DFT results

DFT (PBEsol) run on hcp magnesium, (10-10) slab, film 16.5 angstroms in thickness finished: average distance from each atom to its closest neighbor = 3.123 angstrom, film thickness measured between the outermost atomic centers = 14.43 angstrom, shortest interatomic distance = 3.115 angstrom